First-principles data

Calculations on Cd(H2PO3)2·H2O in P-1, no. 2 with r²SCAN+rVV10 yield a crystallographic density Dx of 3.00 g/cm^3, a formation energy with respect to competing phases of 9 meV atom⁻¹ and a crystal binding energy relative to isolated atoms of 4.11 eV per atom.

With DFT (r2SCAN), we obtain for Fe8Co2Ge in C2/m, no. 12 a crystallographic density Dx of 8.17 g/cm^3, a formation energy with respect to competing phases of 53 meV atom⁻¹, a crystal binding energy relative to isolated atoms of 4.67 eV per atom and a N(EF) of 0.49 per eV per atom.

Calculations on CuBe2GaS4 in I-42m, no. 121 with DFT (r2SCAN) yield a crystallographic density Dx of 3.53 g/cm^3, a formation energy with respect to competing phases of 27 meV atom⁻¹ and a crystal binding energy relative to isolated atoms of 4.21 eV per atom.

Calculations on Rb2In4O7 in P-31m, no. 162 with DFT (r2SCAN) yield a crystallographic density Dx of 6.05 g/cm^3, a formation energy with respect to competing phases of 13 meV atom⁻¹ and a crystal binding energy relative to isolated atoms of 4.15 eV per atom. When it is measured, the density is 6.13 g/cm³ (calculated from X-ray cell).